DFT results

r2SCAN+rVV10 predicts that Zn2TeSe (P-4m2) has an orientation-averaged linear expansion coefficient α(300 K) of 8.1 ppm/K, a mean coefficient of linear thermal expansion from 300 to 1000 K of 8.5 ppm/K, a coefficient of thermal expansion at 300 K in the full quasiharmonic approximation of 8.4 ppm/K, a mean Gruneisen coefficient γ(300 K) of 0.90, a thermal pressure coefficient at 300 K of 1.4 MPa/K and a volumetric expansion from zero-point vibrations relative to the static lattice of 0.38 % of volume.
Measurements on Cu3Sn (orthorhombic, Cmcm) find a linear thermal expansion coefficient of 18.2 10⁻⁶/K (298 to 333 K). r²SCAN predicts that intermetallic Cu3Sn (P63/mmc) has an orientation-averaged linear expansion coefficient α(300 K) of 19.2 ppm/K, a coefficient of thermal expansion at 300 K in the full quasiharmonic approximation of 22.0 ppm/K, an electronic contribution to the thermal expansion coefficient of 0.1 ppm/K, a mean Gruneisen coefficient γ(300 K) of 2.41, a thermal pressure coefficient at 300 K of 6.8 MPa/K and a volumetric expansion from zero-point vibrations relative to the static lattice of 0.54 % of volume.
r²SCAN predicts that Hf3Ni2Si3 (Cmcm) has an orientation-averaged linear expansion coefficient α(300 K) of 8.0 ppm/K, a mean coefficient of linear thermal expansion from 300 to 1000 K of 8.7 ppm/K, a coefficient of thermal expansion at 300 K in the full quasiharmonic approximation of 8.3 ppm/K, an electronic contribution to the thermal expansion coefficient of 0.1 ppm/K, a mean Gruneisen coefficient γ(300 K) of 1.70 and a thermal pressure coefficient at 300 K of 4.2 MPa/K.
As measured, MoC (phase not stated) has a linear thermal expansion coefficient of 5.95 10⁻⁶/K (273 to 1073 K). r²SCAN predicts that γ-molybdenum monocarbide (P-6m2) has an orientation-averaged linear expansion coefficient α(300 K) of 4.0 ppm/K, a mean coefficient of linear thermal expansion from 300 to 1000 K of 5.3 ppm/K, a coefficient of thermal expansion at 300 K in the full quasiharmonic approximation of 4.1 ppm/K, a mean Gruneisen coefficient γ(300 K) of 1.52, a thermal pressure coefficient at 300 K of 4.3 MPa/K and a volumetric expansion from zero-point vibrations relative to the static lattice of 0.57 % of volume.